## H6Li3Re in Fm-3m
PBEsol results
volume per atom: 8.7 Å^3/atom